r2SCAN+rVV10 predicts that SiH2(NEt2)2 adsorbed on bare cubic TaN(100), distorted (molecular adsorption, coverage 0.65 nm⁻²) (remark: the thin slab distorts; the surface is metastable, as it has a lower form) has a shortest bond from adsorbate N to surface Ta of 2.48 Å, a shortest bond from adsorbate H to surface Ta of 2.03 Å, a shortest bond from adsorbate Si to surface N of 1.74 Å, a largest change in Si-N bond length on adsorption of 0.135 Å, a largest change in Si-H bond length on adsorption of 0.126 Å and a largest change in C-N bond length on adsorption of 0.043 Å.

vdW-DF2 predicts that NH<sub>2</sub> on an otherwise clean Ta(110) surface (molecular adsorption, coverage 0.81 nm⁻²) has a shortest bond from adsorbate N to surface Ta of 2.30 Å.

vdW-DF2 gives NH<sub>3</sub>/TaC(100), clean surface (molecular adsorption, coverage 0.78 nm⁻²) a shortest bond from adsorbate N to surface Ta of 2.40 Å.